First-principles data

At the r2SCAN+rVV10 level, Pb(111) on NaCl(001) shows an interfacial spacing d of 3.54 Å.
At the r2SCAN+rVV10 level, Mo(110)/single-layer SnSe (remark: the sheet didn't stay whole) shows a height of the monolayer above the substrate surface of 2.022 Å.
At the r2SCAN+rVV10 level, Sb(0001) on Li2CO3(001) shows an interfacial spacing d of 3.08 Å.
According to r2SCAN+rVV10, CuAu(101) on K-ended KMgF3(001) has an interfacial spacing d of 2.97 Å.
At the r2SCAN+rVV10 level, Cu(111) on AlPO4(10−12) shows an interfacial spacing d of 1.81 Å.
According to r2SCAN+rVV10, Bi(01-12)/single-layer GaTe has a height of the monolayer above the substrate surface of 3.569 Å.
At the r2SCAN+rVV10 level, Sn(100) on SnO(001) (litharge structure) shows an interfacial spacing d of 3.25 Å.
According to r2SCAN+rVV10, Sb(0001) on BaO-ended BaTiO3(001) (cubic perovskite structure) has an interfacial spacing d of 3.64 Å.
At the r2SCAN+rVV10 level, Ag(001) on KCl(001) shows an interfacial spacing d of 2.98 Å.
At the r2SCAN+rVV10 level, Bi(0001) on Pb-ended PbTiO3(100) shows an interfacial spacing d of 3.31 Å.
At the r2SCAN+rVV10 level, Sn(100) on Pb-ended PbTiO3(100) shows an interfacial spacing d of 3.01 Å.
According to r2SCAN+rVV10, In(101) on MgF2(100) has an interfacial spacing d of 2.88 Å.
At the r2SCAN+rVV10 level, Cu(111) on Sr-ended SrVO3(001) shows an interfacial spacing d of 3.04 Å.
At the r2SCAN+rVV10 level, Zn(0001) on KBr(001) shows an interfacial spacing d of 3.31 Å.
According to r2SCAN+rVV10, Pb(111) on diamond-structured C(111) has an interfacial spacing d of 3.02 Å.
At the r2SCAN+rVV10 level, a vertical MoO3/ZrNCl heterostructure of monolayers shows a vdW gap width of 2.845 Å and an interface dipole potential step of 0.009 eV.
According to r2SCAN+rVV10, AgMg(110) on KCl(001) (rock salt structure) has an interfacial spacing d of 3.13 Å.
At the r2SCAN+rVV10 level, Os(0001) on MgO(001) (rock salt structure) shows an interfacial spacing d of 2.94 Å.
At the r2SCAN+rVV10 level, RuAl(110) on LiAlO2(100) shows an interfacial spacing d of 2.19 Å.
According to r2SCAN+rVV10, Ir(110)/single-layer GeSe (remark: the sheet didn't stay whole) has a height of the monolayer above the substrate surface of 1.098 Å and a change in E_vac after adding the 2D layer of -0.307 eV.
According to r2SCAN+rVV10, Bi(0001) on YOF(0001) has an interfacial spacing d of 2.95 Å.
At the r2SCAN+rVV10 level, In(101) on Al2O3(100) (β-gallia structure) shows an interfacial spacing d of 3.19 Å.
According to r2SCAN+rVV10, Sn(100) on YAlO3(010) has an interfacial spacing d of 2.86 Å.
At the r2SCAN+rVV10 level, Be(0001) on β-gallia-structured Al2O3(100) shows an interfacial spacing d of 3.22 Å.
At the r2SCAN+rVV10 level, In(101) on KCl(110) (rock salt structure) shows an interfacial spacing d of 3.18 Å.
According to r2SCAN+rVV10, Pb(111) on Pb-ended PbTiO3(100) (tetragonal perovskite structure) has an interfacial spacing d of 3.10 Å.
At the r2SCAN+rVV10 level, Re(0001) on α-cristobalite-structured SiO2(111) shows an interfacial spacing d of 2.75 Å.
At the r2SCAN+rVV10 level, Ti(0001) on NaTaO3(010) (orthorhombic perovskite structure) (remark: the interface didn't stay intact) shows an interfacial spacing d of 1.05 Å.
According to r2SCAN+rVV10, Zn(0001) on LiCl(001) (rock salt structure) has an interfacial spacing d of 3.39 Å.
According to r2SCAN+rVV10, Zr(0001) on KBr(001) has an interfacial spacing d of 3.12 Å.
At the r2SCAN+rVV10 level, Sb(0001) on NaCl(001) shows an interfacial spacing d of 3.28 Å.
At the r2SCAN+rVV10 level, Sb(01-12)/single-layer SnSe2 shows a height of the monolayer above the substrate surface of 3.264 Å and a change in E_vac after adding the 2D layer of 0.965 eV.